First-principles data

When neutral Ag on the Al site (AgAl) (site 3 of 6) in NiAgCu$_2$Al$_6$ (Cm) (simulation box of 30 atoms) is calculated with r2SCAN, the DOS near E$_F$ (about ±0.4 eV) is 0.212 states/eV per atom. When the (100) surface of La2WO6 (Pmn21) (11.0 Å film) is calculated with BLYP, the ionization energy is 6.79 eV. When a slab cut parallel to the (11$\bar{2}$0) plane of barium hexafluorotitanate (thickness: approx. 7 Å) is calculated with HSE06, the ionization energy is 10.89 eV. When Mo$_2$NiAl$_5$ (P4/mmm) is calculated with r2SCAN, the DOS near E$_F$ (about ±0.4 eV) is 0.634 states/eV per atom. We ran MACE-MPA-0 (machine-learned potential) on neutral P on the Te site (PTe) in UPTe (I4/mmm) (30-site supercell, all Δμ = 0 relative to the elemental phases) and found that its energy of formation is 0.43 eV. We ran PBEsol on the (111) surface of Cr2Pt6B (Fm-3m) (13.8 Å film) and found that its specific surface energy is 1.86 J/m^2. When SrCa$_3$Y$_2$O$_6$ (Cm) is calculated with r2SCAN, the DOS near E$_F$ (about ±0.4 eV) is 0.190 states/eV per atom and the mixing enthalpy with respect to P$\bar{3}$m1 Ca$_2$YO$_3$ and P$\bar{3}$m1 Sr$_2$YO$_3$ is 12.61 meV per atom. When the (10$\bar{1}$0) surface of SrAgCu$_2$Sb$_2$ (P$\bar{3}$m1) (7.6 Å thick) is calculated with r2SCAN, the vacuum work function is 4.70 eV. We ran PBEsol on NbMo5 (C2/m) and found that its DOS near E$_F$ (about ±0.4 eV) is 0.588 states/eV per atom. We ran EAM (force field) on Pt7Pd2 (P-31m) and found that its softest optical mode frequency at q = 0 (negative if unstable) is 64.50 cm^-1. When a slab cut parallel to the (10$\bar{1}$0) plane of VMoSi (thickness ≈ 12 Å, indices referred to the ordered cell) is calculated with HSE06, the vacuum work function is 4.60 eV. When the neutral C self-interstitial (C$_\text{i}$) in NbW$_3$Mo$_2$C$_3$ (P3m1) (simulation box of 36 atoms) is calculated with HSE06, the DOS near E$_F$ (about ±0.4 eV) is 0.365 states/eV per atom. When the (100) surface of SrAuP (Immm) (6.4 Å thick) is calculated with PBEsol, the calculated bandgap energy is 0.00 eV. We ran r2SCAN on neutral Ag on the Cr site (AgCr) in Ag$_2$CrO$_2$ (P$\bar{3}$m1) (simulation box of 35 atoms) and found that its average nearest-neighbor outward relaxation at the defect site is 0.210 Å and its displacement d$_{max}$ of the most displaced host atom is 0.218 Å. When Ga at the Si position (GaSi) in La$_2$Fe$_2$GeSi (P4mm) (1 in every 4 substituted) is calculated with PBEsol, the substitutional energy is 1.09 eV. When the (001) surface of AuHgS (C2/m) (19.4 Å film) is calculated with HSE12, the vacuum work function is 4.70 eV.